Simulation summary

amorphous Ga-Zn mixed oxide with a molar Ga-to-Zn ratio of 5:1, Ga atom (bonded to 4 O; 1.65 Å from the defect) at an O vacancy (charge +2; the missing O was bonded to 2 Ga and 1 Zn; nearest metals Ga at 1.6 Å, Ga at 2.4 Å, Zn at 2.8 Å, Ga at 3.4 Å and Ga at 3.6 Å) by r2SCAN (remark: such values missed their lab check; a learned potential made the glass) -> gallium-71 quadrupolar coupling C_Q -10.2 MHz, η (EFG) 0.35